{"compound": "ZnHgTi2O6", "space_group": "R3", "method": "BLYP", "theoretical band gap [eV]": 2.43}
{"compound": "InGa5Sb6", "space_group": "R3", "system": "-2% biaxial strain in the (0001) plane", "method": "evGW@r2SCAN", "theoretical band gap [eV]": 0.81}
{"compound": "zinc orthotitanate (Zn2TiO4)", "space_group": "Imma", "system": "on the lattice of Zn2HfO4", "method": "HSE12s+SOC", "theoretical band gap [eV]": 3.75, "expt.": "unstrained Zn2TiO4 (cubic inverse spinel, Fd-3m): optical gap = 3.56 eV (direct Tauc plot, phase assigned within multiphase powder, diffuse reflectance Tauc plot)"}
{"compound": "ordered Sn0.5Si0.5O2", "space_group": "C222_1", "method": "r2SCAN meta-GGA", "theoretical band gap [eV]": 3.68}